Calculated properties

Q: What does r2SCAN+U+rVV10 give for orthorhombic I5 V1 Y1 (space group Cmcm, No. 63)?
A: The volume is 39.7 Å3/atom.

Task: estimate the DFT (r2SCAN) result for rhombohedral Be4 C2 N1 Sc1 (space group R-3m, No. 166).
Answer: B0 190 GPa

As measured, SrSe (Fm-3m) has a bulk modulus of 46.7 GPa (298 K, isothermal).
Q: What does DFT (r2SCAN) give for rock-salt strontium selenide?
A: The B0 is 45 GPa.

Task: estimate the HSE06+D3 result for triclinic F7 Fe1 Re1 (space group P-1, No. 2).
Answer: formation energy -2.28 eV per atom